DFT results

compound; space group; functional; remark; energy of mixing from AgCo3CuAl3 and AgCo3IrAl3 in the P4mm structure [meV/atom]
Ag₂Co₆CuIrAl₆; I4mm; r2SCAN meta-GGA; doubtful: the cell and its end members may not have kept one structure; -11.47